DFT results

Task: estimate the r2SCAN+rVV10 result for Me2AlCl on F-terminated Si(111) (one F per top-layer Si atom) (intact molecule, surface coverage 0.87 nm^-2) (remark: an idealized termination; at best metastable, as a reacted form is lower in r2SCAN+rVV10).
Answer: shortest adsorbate–surface Al–F distance 2.03 Å and largest change in Al-Cl bond length on adsorption 0.062 Å